Computed values

tetragonal rutile SnO2, Sc_{Sn} center, charge +1, spin 1, about C2v symmetry, nucleus: Sn with 6 O at 2.00 to 2.18 Å, 2.18 Å from the atom with the most spin, mean of 2 alike
functional: DD-PBE0 on HSE06 geometries
remark: the isotropic part lacks core polarization
a_iso(¹¹⁹Sn): 60.4 MHz
A_dip(¹¹⁹Sn) (A∥ = A_iso + 2A_dip): 2.36 MHz